interstitial H near the interface of amorphous HfO2 on amorphous Al2O3, 0.3 Å into the amorphous Al2O3 from interface 2, bonded to 1 O at charge +1, bonded to 2 Hf at charge -1 by HSE06 hybrid DFT (remark: one site in one model; this method missed its lab check) -> isotropic H-1 hyperfine coupling of the atom with the most spin (charge state 0) 864.8 MHz
pair of neutral Mg and V atoms in vacuum, state: lowest found, energy reference: free atoms by scalar-relativistic CCSD(T) (remark: not checked against measurements) -> interaction energy (1.1 Å apart) 42.45 eV, interaction energy (1.2 Å apart) 28.07 eV, interaction energy (1.5 Å apart) 9.524 eV, interaction energy (1.6 Å apart) 6.884 eV, interaction energy (1.8 Å apart) 3.743 eV, interaction energy (2 Å apart) 1.770 eV
diamond cubic Si [Fd-3m], interstitial Li, charge +1, no free-carrier scattering, 1e20 defects/cm³ by PBEsol (partly with r2SCAN force constants) + T-matrix and Boltzmann transport (remark: the same calculation in r2SCAN missed its lab check on dopants that give free carriers) -> mean phonon-defect scattering rate (1 THz) 0.012 ns⁻¹, mean phonon-defect scattering rate (1.5 THz) 0.067 ns⁻¹, mean phonon-defect scattering rate (2 THz) 0.26 ns⁻¹, mean phonon-defect scattering rate (3 THz) 5.0 ns⁻¹, mean phonon-defect scattering rate (4 THz) 29 ns⁻¹, mean phonon-defect scattering rate (6 THz) 59 ns⁻¹
H-transfer step from adsorbed CH3NC(CH3)NCH to the Ru(10-15) surface, CH3NC(CH3)NCH* → CH3NC(CH3)NC* + H* by RPBE//rev-vdW-DF2 (remark: not checked against measurements) -> reaction energy (each species adsorbed separately) -0.65 eV
polar dissociation of an isolated BiOCl molecule to BiCl⁺ and O⁻ by electron impact by PBE0-D3(BJ)//ωB97X-D3(BJ) (remark: not checked against measurements) -> thermochemical threshold energy at 0 K 10.09 eV
amorphous In2O3, O atom (bonded to 4 In; 3.17 Å from the defect) at an O vacancy holding two H (charge +2; as one H on metal and a hydroxyl; the missing O was bonded to 4 In; nearest metals In at 2.0 Å, In at 2.3 Å, In at 2.4 Å, In at 3.0 Å and In at 3.7 Å) by r2SCAN meta-GGA (remark: not checked against measurements; a learned potential made the glass; without the cell's charged background, about 0.2 eV higher per unit of positive charge; with the core hole its sign may differ) -> initial-state O 1s binding-energy shift (relative to its element's mean in the defect-free film) -0.11 eV, initial-state O 1s binding-energy shift (relative to the same atom without the defect) -0.02 eV
Pt [Fm-3m, #225], free-standing [110] NW (diameter 1.26 nm), 23 atoms/cell, 300 K, I ∥ wire axis, site-projected within atomic spheres by DFT (PBEsol) -> share of the ballistic conductance (on the undercoordinated atoms) 56.0 %
(213) twin boundary in θ-CuAl2 by r2SCAN meta-GGA (remark: not checked against measurements; may include another fault beside the boundary) -> grain boundary energy 0.355 J/m², excess volume per area 0.09 Å
HfN [Fm-3m], Ru on N's site, rich limits set by the pure elements or spontaneous vacancies, ignoring other compounds by optB86b-vdW on r2SCAN geometries (remark: not checked against measurements) -> solution energy (Hf-rich, Ru from bulk Ru) 4.03 eV, solution energy (N-rich, Ru from bulk Ru) 5.69 eV
m-HfO2, gold dopant on a hafnium site (Au_Hf), charge -2, spin 1/2, about C1 symmetry, nucleus: Hf with 7 O at 2.05 to 2.29 Å, 3.04 Å from the atom with the most spin by r2SCAN on HSE06 geometries -> net spin on the atom (in its Voronoi cell) 0.000 electrons
the aqueous equilibrium [Ru(H2O)6]²⁺ + NH3 ⇌ [Ru(NH3)(H2O)5]²⁺ + H2O by PBE0-D3(BJ)/SMD//B3LYP-D4 with no outer waters (remark: the same calculation in ωB97M-V/SMD missed its lab check; the method's mean absolute error on like measurements is 8.8 log units) -> log10 of the binding constant at 25 °C 11.1
[Ru(NO3)(H2O)5]²⁺ + NO3⁻ = [Ru(NO3)2(H2O)4]⁺ + H2O (aqueous), ligand, in any protonation state: nitrate by ωB97M-V/SMD//B3LYP-D4 with no outer waters (remark: this method missed its lab check; the method's mean absolute error on like measurements is 8.1 log units) -> log10 of the binding constant at 25 °C 4.0, standard Gibbs energy of reaction at 25 °C -23.0 kJ/mol
the reaction SiHF3* → SiF3* + H* on Si-terminated MnP-type RhSi(011) (axes b < a < c) by harmonic transition-state theory on r2SCAN+rVV10//rev-vdW-DF2 (remark: the same calculation in rev-vdW-DF2 missed its lab check on barriers; the saddle is mainly another motion than the bond's breaking) -> log10 of the forward rate constant in s⁻¹ (200 °C) 11.8, log10 of the forward rate constant in s⁻¹ (300 °C) 11.8, log10 of the forward rate constant in s⁻¹ (400 °C) 11.7, log10 of the backward rate constant in s⁻¹ (300 °C, per site at unit coverages) 3.1, log10 of the reaction probability per collision from the gas (300 °C) -1.0
PtAl [P213, #198], free-standing [100] NW (diameter 1.58 nm), wire stoichiometry Al33Pt33, 66 atoms in the 1D unit cell, temperature 300 K, axial current flow by PBEsol on rescaled r2SCAN geometries (remark: not checked against measurements; the k-mesh may miscount a channel) -> ballistic conductance 4.92 G₀, ballistic conductance per cross-sectional area 0.195 ×10¹⁵ S/m², ratio to the bulk's ballistic conductance per area 0.935, ratio to the bulk's conductivity (at the same constant relaxation time) 0.502
AlN (wurtzite), Mg content 8.33% and Ti content 8.33% of cation sites, (0001)-oriented film at -2% biaxial strain, single Al40Mg4Ti4N48 special quasirandom structure by DFT-LDA (remark: the same calculation in r2SCAN+rVV10 missed its lab check) -> electromechanical coupling kt² 6.5 %
AlMeCl2 adsorbed on bare Co(0001), coverage 1.19 per nm², reacted: split into AlCH3 (on Co) and 2 × Cl (on Co), 2 Al-Cl bonds opened by r2SCAN+rVV10 -> nonlocal dispersion term of the adsorption energy -0.56 eV
P-doped silica glass (PSG, atomic P/Si = 1/8, Si32P4O74 supercell), one Cl2 molecule, most stable location in one simulation box, center-to-nearest-atom distance in undisturbed glass: 3.14 Å, shortest contact: Cl···O 2.94 Å by PBE0-D3(BJ) on r2SCAN+rVV10 geometries (remark: not checked against measurements; the glass is a bond-switching model) -> solution energy (from the free gas, negative if bound) -0.44 eV
cubic GaAs, niobium dopant on a gallium site (Nb_Ga), neutral defect with 2 unpaired electrons by DFT (PBEsol) (remark: from a small supercell, whose images affect the defect strongly) -> on-site force constant of Nb (in any direction) 13.9 eV/Å²
a-Al2O3 between two TiN(001) contacts (5.2 extra O/nm²), O atom (bonded to 1 H at 1.00 Å and 3 Al at 1.91 to 2.09 Å; bonded to the added H; 3.5 Å into the amorphous Al2O3 from the electrode's outer plane) at interstitial H (2.5 Å into the amorphous Al2O3 from the electrode's outer plane) in a stack by LAK ΔSCF on r2SCAN geometries (remark: atoms' shifts narrowly missed their lab check; one small model of the interface; the stack has a lower, rebuilt form; the shift's zero is unsure by a few tenths of an eV) -> core-level O 1s binding-energy shift (relative to the mean line 3 to 5.5 Å from the metal in the amorphous Al2O3 without the defect) 1.16 eV
θ-TaN [P-6m2], vanadium (V, which isn't a vacancy) on Ta's site by RPBE (remark: not checked against measurements) -> lowest principal value of the elastic dipole (positive if it expands the crystal) -9.9 eV, middle principal value of the elastic dipole (positive if it expands the crystal) -6.7 eV, highest principal value of the elastic dipole (positive if it expands the crystal) -6.7 eV
bare Ag(111), ordered monolayer of the carboxylic acid C5H10O2 (R-COOH → RCOO* + ½ H2, R = butyl), 4.63 molecules per nm², 1 per cell by BEEF-vdW on rev-vdW-DF2 geometries (remark: this kind of calculation missed its lab check; such changes were mostly too negative) -> change in work function on coating -0.25 eV
monoclinic ZrO2, space group P21/c, doped with lutetium (12.5% of cation sites) and containing 3.12% compensating oxygen vacancies, stress-free, Zr28Lu4O62 SQS supercell, one configuration by DFT (PBEsol) (remark: not checked against measurements) -> mean optical permittivity 5.12
Al(CH3)2Br adsorbed on Mo(111) by detailed balance with unit sticking on r2SCAN+rVV10//rev-vdW-DF2 (remark: the same calculation in rev-vdW-DF2 missed its lab check on binding energies) -> log10 of the desorption rate constant in s⁻¹ (200 °C) -22.1, log10 of the desorption rate constant in s⁻¹ (300 °C) -15.0, log10 of the desorption rate constant in s⁻¹ (400 °C) -10.1
gaseous SiCl2Br2, name: dibromodichlorosilane by CCSD(T)//ωB97X-D3(BJ) (remark: not checked against measurements) -> adiabatic electron affinity 1.00 eV, anion vertical detachment energy 2.77 eV